Simulation summary

* gas-phase reaction GaCl2(NMe2) → GaHCl2 + MeN=CH2: CCSD(T)//PBE0-D3(BJ) (remark: not checked against measurements) reaction enthalpy at 298 K 133.0 kJ/mol
* bare Pt(111), reaction aniline → NHPh* + H* (by N-H scission), 1.07 nm² cell, gas at 10 Pa: transition-state theory on rev-vdW-DF2//r2SCAN+rVV10 (remark: this method missed its lab check on sticking probabilities; assumes that the H is carried off; its electronic state is in doubt) common logarithm of the net per-site reaction rate in s⁻¹ at 150 °C, competition from other reactions ignored 2.2, common logarithm of the net per-site reaction rate in s⁻¹ at 250 °C, competition from other reactions ignored 3.9, common logarithm of the net per-site reaction rate in s⁻¹ at 350 °C, competition from other reactions ignored 4.3, common logarithm of the net per-site reaction rate in s⁻¹ at 450 °C, competition from other reactions ignored 4.3